## triclinic ordered Cd₀.₆Hg₀.₄S₀.₂Te₀.₈ (P1)
SevenNet-l3i5+D3(BJ) (machine-learned potential) results
lowest optical-branch frequency at the BZ center (negative for an imaginary mode): 16.44 cm-1

## orthorhombic ordered In₀.₅Ga₀.₅S₀.₅Se₀.₅ (Pmn2₁)
DFT (PBEsol) results
lowest optical-branch frequency at the BZ center (negative for an imaginary mode): 44.03 cm-1

## tetragonal Mg₃Y₂ (P4/mmm)
DFT (PBEsol) results
lowest optical-branch frequency at the BZ center (negative for an imaginary mode): 54.49 cm-1

## rhombohedral InAl₃BAs₅ (R3m)
PET-OMAD-S (machine-learned potential) results
lowest optical-branch frequency at the BZ center (negative for an imaginary mode): 34.95 cm-1

## tetragonal TaRh₂Ni (I4/mmm)
MACE-MPA-0 (machine-learned potential) results
lowest optical-branch frequency at the BZ center (negative for an imaginary mode): 108.4 cm-1

## orthorhombic CdZn₂STe₂ (Imm2)
DFT (PBEsol) results
lowest optical-branch frequency at the BZ center (negative for an imaginary mode): 42.48 cm-1

## tetragonal RuCoNi (I4mm)
MACE-MPA-0 (machine-learned potential) results
lowest optical-branch frequency at the BZ center (negative for an imaginary mode): 144.7 cm-1

## orthorhombic Ag₂CdGeSe₂Te₂ (Fmm2)
DFT (r2SCAN) results
lowest optical-branch frequency at the BZ center (negative for an imaginary mode): 22.30 cm-1

## tetragonal Ti₄Nb₃ (I4/mmm)
MACE-MPA-0 (machine-learned potential) results
remark: doubtful: it relaxed to a cell whose proportions differ from the given one's by over 8%
lowest optical-branch frequency at the BZ center (negative for an imaginary mode): 56.01 cm-1

## tetragonal BaCa₂Mg (P4mm)
DFT (PBEsol) results
lowest optical-branch frequency at the BZ center (negative for an imaginary mode): 74.97 cm-1

## Ti2Co3Al2 (R3m)
EAM (force field) results
remark: doubtful: it relaxed to a cell whose proportions differ from the given one's by over 8%
lowest optical-branch frequency at the BZ center (negative for an imaginary mode): 54.47 cm-1

## orthorhombic Hf₂B₃ (Cmcm)
PET-MAD-S 1.6 (machine-learned potential) results
lowest optical-branch frequency at the BZ center (negative for an imaginary mode): 115.4 cm-1

## orthorhombic LaYIrGa (Amm2)
DFT (PBEsol) results
lowest optical-branch frequency at the BZ center (negative for an imaginary mode): 38.46 cm-1

## tetragonal Ba₂La₄As₃N₂ (I4/mmm)
DFT (PBEsol) results
lowest optical-branch frequency at the BZ center (negative for an imaginary mode): 37.69 cm-1

## orthorhombic Ta₃WMo₂ (Cmmm)
EAM (force field) results
lowest optical-branch frequency at the BZ center (negative for an imaginary mode): 109.0 cm-1

## orthorhombic Sr₂AgGa (Amm2)
DFT (PBEsol) results
lowest optical-branch frequency at the BZ center (negative for an imaginary mode): 84.44 cm-1

## tetragonal Ni₅CuAl₄ (P4/mmm)
MACE-MPA-0 (machine-learned potential) results
lowest optical-branch frequency at the BZ center (negative for an imaginary mode): 89.31 cm-1

## orthorhombic Fe₂CoNi (Pmmm)
DFT (PBEsol) results
lowest optical-branch frequency at the BZ center (negative for an imaginary mode): 135.7 cm-1

## rhombohedral Ti₂Pt₃Cu₃ (R32)
PET-OMat-S (machine-learned potential) results
lowest optical-branch frequency at the BZ center (negative for an imaginary mode): 55.72 cm-1

## TiVW (P4/nmm)
DFT (PBEsol) results
lowest optical-branch frequency at the BZ center (negative for an imaginary mode): 56.19 cm-1

## trigonal Na₂LiCoH₆ (P3̄m1)
MACE-MPA-0 (machine-learned potential) results
lowest optical-branch frequency at the BZ center (negative for an imaginary mode): 136.4 cm-1

## orthorhombic Hf₄O (Fdd2)
DFT (PBEsol) results
lowest optical-branch frequency at the BZ center (negative for an imaginary mode): 74.73 cm-1

## SrAg2Zn (R-3m)
PET-OMat-S (machine-learned potential) results
lowest optical-branch frequency at the BZ center (negative for an imaginary mode): 37.52 cm-1

## rhombohedral Co₇Pt₆ (R3̄m)
MACE-MPA-0 (machine-learned potential) results
lowest optical-branch frequency at the BZ center (negative for an imaginary mode): 44.02 cm-1